First-principles data

compound	case	theory	shortest nonbonded H···Cl distance between adsorbate H and surface Cl [Å]
2,2,6,6-tetramethyl-3,5-heptanedione (enol) adsorbed on Si(100)-(2×1), with one Cl on each dimer atom	coverage 0.42 per nm², intact	r2SCAN+rVV10	2.77